Simulation summary

Crystal & Symmetry & System & Functional & Remark & Result \\
\hline
titanium monosilicide & Cmmm, #65 & - & GGA-PBE & - & mean density of states in a window of roughly ±0.4 eV centred on E$_{F}$ 0.621 states/eV per atom \\
TiTaSi4 & P21/m & - & RPBE & - & mean density of states in a window of roughly ±0.4 eV centred on E$_{F}$ 0.397 states/eV per atom \\
WMoC & P2$_{1}$2$_{1}$2, #18 & P$_{C}$ defect (next to 2 Mo and 4 W), 12.5% P-doped & r²SCAN & doubtful: the average over energy may be far from the value at the Fermi level itself, and can even change the other way & mean density of states in a window of roughly ±0.4 eV centred on E$_{F}$ 0.534 states/eV per atom \\
AuCuSn$_{2}$ & P3m1, #156 & - & GGA-PBE & - & mean density of states in a window of roughly ±0.4 eV centred on E$_{F}$ 0.351 states/eV per atom \\
Fe$_{3}$Ni$_{20}$B$_{6}$ & Fm$\bar{3}$m, #225 & Pt$_{Ni}$ defect (3-fold site), 1/20 substitution & GGA-PBE & doubtful: the average over energy may be far from the value at the Fermi level itself, and can even change the other way & mean density of states in a window of roughly ±0.4 eV centred on E$_{F}$ 0.795 states/eV per atom; spin polarization near the Fermi level -26.96 % \\
A15 trichromium silicide & - & Ga$_{Si}$ defect, 1/8 substitution & LAK & - & mean density of states in a window of roughly ±0.4 eV centred on E$_{F}$ 0.633 states/eV per atom \\
Ni3Sn-type ZrNi$_{3}$ & - & - & GGA-PBEsol & - & mean density of states in a window of roughly ±0.4 eV centred on E$_{F}$ 0.350 states/eV per atom \\
VRuN & I$\bar{4}$m2, #119 & Se$_{N}$ defect (next to 2 Ru and 4 V), 1/10 substitution & r²SCAN & - & mean density of states in a window of roughly ±0.4 eV centred on E$_{F}$ 0.734 states/eV per atom \\